PBEsol run on MnFe3PtPd in Pmm2 (remark: doubtful) finished: net moment = 0.95 μB/atom
r2SCAN run on CsNa₂P in Fm3̄m finished: volume = 27.2 Å³/atom
PET-MAD-S 1.6 (machine-learned potential) run on TiIr₂ in Cmmm finished: energy of formation = -0.87 eV/atom
rev-vdW-DF2 run on ordered Zn₀.₅Hg₀.₅S in P2₁/m finished: shear modulus (Hill average) = 8.21 GPa, Young's modulus (Hill average) = 21.39 GPa, Poisson's ratio (Hill average) = 0.302
PBEsol run on Ti₃CoNi₂Si₃ in P3m1 finished: volume = 14.2 Å³/atom
PBEsol run on MgS in P63mc, started as P63mc finished: elastic constant C33 = 93.85 GPa, elastic constant C44 = 15.95 GPa, Poisson's ratio (Hill average) = 0.359, longitudinal speed of sound in a polycrystal = 6.310 km/s, transverse speed of sound in a polycrystal = 2.961 km/s, elastic Debye temperature = 351.3 K
GFN1-xTB (tight binding) run on 2H-NbS₂, ε = +2% along [112̄0], all other strain components zero (remark: doubtful: this method may have relaxed the cell to another structure than the given one) finished: density of states within about 0.2 eV of the Fermi level = 1.059 states/eV per atom, energy relative to the unstrained cell = -17.02 meV/atom, uniaxial stress, positive in tension = -1.472 GPa
mBEEF run on Sc₄PtPd₂Zn in R3̄m finished: density of states within about 0.2 eV of the Fermi level = 0.644 states/eV per atom
optB88-vdW run on YLuN₂ in P3̄m1 (remark: doubtful: the gap is so narrow that the bands may be crossed or inverted) finished: calculated band gap = 0.08 eV
r2SCAN run on Nb₃Mo₁₃ in Amm2 finished: volume = 16.0 Å³/atom
PBEsol run on ordered FrNa₀.₅Li₀.₅S in P4̄m2 finished: mean electron mass = 0.23 m_e
WC run on Sr₄In₂Ge₂BiAs in Pm (remark: doubtful: it includes the strain energy of another functional's geometry) finished: energy of formation = -0.72 eV/atom
r2SCAN run on α-rhombohedral B, (112̄0)-plane biaxial strain: +2.4% finished: mean electron mass = 0.55 m_e; vs experimental value: unstrained B (β-rhombohedral, R-3m): electron mass = 4.5 m_e
MACE-MPA-0 (machine-learned potential) run on ordered PbCdS₁.₅Se₀.₅ in P4/mmm (remark: without LO-TO splitting) finished: top optical phonon = 158 cm-1
rev-vdW-DF2 run on Pd₂CuSn in P4/mmm finished: volume = 16.0 Å³/atom
PBEsol run on Pd₂AuCuSn₄ in P3̄m1 finished: density of states within about 0.4 eV of the Fermi level = 0.353 states/eV per atom
MACE-MPA-0 (machine-learned potential) run on PbBi₂O₆ in P3̄1m finished: volume = 16.7 Å³/atom
PBEsol run on PtPd₁₅ in P6̄m2 finished: density of states within about 0.4 eV of the Fermi level = 1.882 states/eV per atom
PBEsol run on LuCuO2 in R-3m finished: energy of formation = -2.37 eV/atom
PBEsol run on BaIn₂B₂O₇ in Cmcm finished: energy of formation = -2.24 eV/atom
r2SCAN+rVV10 run on C₁₀H₈ in P2₁/c, external pressure of 0.5 GPa finished: hole mass (harmonic mean over directions) = 2.071 m_e
rev-vdW-DF2 run on Ti3SeTe5 in P3m1 finished: density of states within about 0.2 eV of the Fermi level = 0.494 states/eV per atom
r2SCAN run on Lu2V2O7 in Fd-3m, on the lattice of Lu2Zr2O7 finished: net moment = 0.18 μB/atom; vs experimental value: unstrained Lu2V2O7 (pyrochlore, Fd-3m): saturation moment per atom = 0.169 μB (4.2 K)
PET-OMAD-S+D3(BJ) (machine-learned potential) run on InSb5Te9 in P3m1 (remark: without LO-TO splitting) finished: top optical phonon = 172 cm-1
MN12-SX run on In₂SSe₂ in I4₁md, external pressure of 2 GPa finished: calculated band gap = 2.03 eV
PBEsol run on Ca₃SiN₃ in R3̄ finished: volume = 15.2 Å³/atom
SevenNet-l3i5 (machine-learned potential) run on Ta₅WMo₆ in Immm finished: bulk modulus = 236 GPa
r2SCAN run on Ba₂GeSe₄ in P2₁/m, (100)-plane biaxial strain: +2% finished: hole mass (harmonic mean over directions) = 0.552 m_e, energy relative to the unstrained cell = 3.091 meV/atom, mean in-plane stress, positive in tension = 0.819 GPa
MVS run on TaRh₃B in Pm3̄m finished: density of states within about 0.2 eV of the Fermi level = 1.300 states/eV per atom
HSE06 run on PtGe4 in P3121 finished: calculated band gap = 0.00 eV
r2SCAN run on CaSrPBr in R3m finished: hole mass (harmonic mean over directions) = 0.811 m_e, shear modulus (Hill average) = 21.58 GPa, Young's modulus (Hill average) = 53.69 GPa, elastic constant C11 = 72.98 GPa, elastic constant C12 = 21.31 GPa
SCAN run on ordered Ba₀.₅Ca₀.₅MoO₄ in I4̄ finished: median energy of the optical transitions = 8.098 eV